Si(111), with one Cl on each top Si atom, etch step (*Si)3SiCl + HF(g) → (*Si)2SiClF + *SiH (HF breaking the Si-Si back bond), 1.15 nm² cell; HSE06-D3(BJ)//r2SCAN+rVV10 (remark: not checked against measurements); adsorption energy before reaction (negative if bound): -0.13 eV